DFT results

| Crystal | Symmetry | Case | Functional | Result |
|---|---|---|---|---|
| Ba2Ir9Al9 | P4/nmm | - | r2SCAN+rVV10 | volume 16.8 Å³ per atom |
| Ca3Mg3Te2O12 | P1 | - | r2SCAN+rVV10 | volume 11.3 Å³ per atom |
| Ag4Ru4O13 | P2/c | V_O (q = 0) center, O-rich limit | DFT-r2SCAN | formation energy 0.67 eV |
| (001) TiNi14Si surface | C2/m | - | DFT-r2SCAN | adsorption energy of H by r2SCAN -0.74 eV; adsorption energy of NH2 by r2SCAN -1.03 eV; adsorption energy of H less that of NH2 by r2SCAN 0.28 eV |